{"compound": "monoclinic ZnPd2Si2", "space_group": "C2/m, no. 12", "method": "DFT-LDA", "density of states within about 0.4 eV of the Fermi level [states/eV per atom]": 0.309}
{"compound": "monoclinic WTaZr2C4", "space_group": "P2/m, no. 10", "system": "neutral Ta_{W}, 32 atoms/cell", "method": "HISS", "density of states within about 0.4 eV of the Fermi level [states/eV per atom]": 0.227}
{"compound": "monoclinic AgGe2P3", "space_group": "Cc, no. 9", "method": "MS0", "calculated band gap [eV]": 0.2}
{"compound": "cubic potassium hexabromoiridate", "space_group": "Fm-3m, no. 225", "system": "(1 1 1) surface, 5.9 Å thick film", "method": "MACE-MPA-0 (machine-learned potential)", "surface energy [J/m²]": 0.0}